Calculated properties

formula; system; functional; Ge–F distance of the newly created bond at the product geometry [Å]; Ge–H distance of the newly created bond at the product geometry [Å]
Ge(100)-2×1 with each dimer capped by one OH and one H and all OH aligned along one side of the row; etch step (*Ge)2(*GeH)Ge(OH) + HF(g) + HF(g) → (*Ge)2GeF(OH) + *GeH2 + HF(g) (HF breaking the Ge-Ge dimer bond, with a second HF as the proton's relay), Ge with initial-state bonds to O at 1.80 Å and to Ge at 2.44, 2.45 and 2.51 Å, 2.51 Å bond cleaving, in a 1.28 nm² cell; r²SCAN+rVV10; 1.77; 1.53